amorphous InZnO_x (In/Zn = 2/1), In atom (bonded to 5 O; 3.43 Å from the defect) at interstitial H (charge +1; as a hydroxyl; nearest metals Zn at 2.4 Å, Zn at 2.6 Å, In at 2.7 Å, In at 2.9 Å and In at 2.9 Å)
functional: LAK on r2SCAN geometries
remark: such values missed their lab check, which had only other elements; a learned potential made the glass
quadrupole coupling C_Q of ¹¹⁵In: 159 MHz

amorphous InZnO_x (In/Zn = 5/1), In atom (bonded to 5 O at 2.03 to 2.25 Å), defect-free quenched configuration #3
functional: HSE06 on r2SCAN geometries
remark: such values missed their lab check, which had only other elements; a learned potential made the glass
quadrupole coupling C_Q of ¹¹⁵In: 302 MHz

amorphous InGaO_x (In/Ga = 3/1), In atom (bonded to 6 O; 2.98 Å from the defect) at interstitial H (charge -1; as H on metal; nearest metals Ga at 1.6 Å, In at 2.3 Å, In at 3.0 Å, Ga at 3.4 Å and In at 3.5 Å)
functional: LAK on r2SCAN geometries
remark: such values missed their lab check, which had only other elements; a learned potential made the glass; usually not the lowest form at this charge; includes a lasting rearrangement of the glass
quadrupole coupling C_Q of ¹¹⁵In: -193 MHz

amorphous InGaO_x (In/Ga = 2/1), In atom (bonded to 6 O at 2.09 to 2.28 Å), defect-free quenched configuration #6
functional: r2SCAN
remark: such values missed their lab check, which had only other elements; a learned potential made the glass
quadrupole coupling C_Q of ¹¹⁵In: -95 MHz
field-gradient asymmetry η: 0.69